compound, symmetry, case, theory, remark, result, measured
silica (SiO2), #40, -, HSE06, -, calculated electronic band gap 7.48 eV, "SiO2 (amorphous, fused silica): band gap = 9.0 eV (298 K)"
NbNiSi (niobium nickel silicide), #44, -, BEEF-vdW, -, formation energy from the elements -0.64 eV atom⁻¹, -
MgMoSe4, P2/c, -, AM05, doubtful: it includes the strain energy of another functional's geometry, formation energy from the elements -0.41 eV atom⁻¹, -
ordered Mg0.5Cd0.5SiAs2, #82, -, PBE0, -, calculated electronic band gap 2.53 eV, -
GeSb2SeTe3, #6, -2% (001) biaxial strain, HSE06, -, calculated electronic band gap 0.28 eV, -
ZnInGaSe3Te, #1, "P1 ordering, 50% unlike pairs", HSE06, -, configurational energy relative to the ordered P1 structure containing 100% unlike pairs 11.88 meV per atom, -
sulfur trioxide (SO3), #182, -, r2SCAN, -, calculated density 4.466 g cm⁻³; average distance from each atom to its closest neighbor 1.697 Å; a 4.218 Å; cell length c 3.863 Å; mean distance between the sulfur site and the 6 closest atoms 1.697 Å, "SO3 (γ, Pna21): density = 2.29 g/cm³"
MnP-type palladium monogermanide, #62, -1.2% (001) biaxial strain, r2SCAN, -, calculated electronic band gap 0.00 eV, -
GaBPAs, Pmm2, -, TASK, -, average electron effective mass 0.25 m0, -
CoCu intermetallic, #166, -, MEAM (force field), -, K_0 197 GPa, -
ordered Hf0.5Zr0.5Ta2MoC3, #6, +1.5% (010) biaxial strain, MACE-MPA-0 (machine-learned potential), -, strain-induced change in total energy 8.913 meV per atom; half-trace of the in-plane stress tensor (compression negative) 7.510 GPa, -
WGeO4, #123, -, PBEsol, -, mean density of states in a window of roughly ±0.2 eV centred on E_F 0.540 states/eV per atom, -
bcc aluminum, -, at p = 5 GPa, LDA, -, mean density of states in a window of roughly ±0.2 eV centred on E_F 0.400 states/eV per atom; Fermi velocity averaged over the Fermi surface 16.09 10⁵ m/s, -
Pb2ZrSnO6 (lead zirconium tin oxide), #123, -, evGW@r2SCAN, -, calculated electronic band gap 2.64 eV, -
C6H10N4O, #2, at p = 1 GPa, HSE06+D3, doubtful, directionally averaged hole effective mass (harmonic mean) 4.359 m0, -
Ba2ZrSnO6 (barium zirconium tin oxide), #123, -, PBEsol, -, average volume per atom 14.3 A^3/atom, -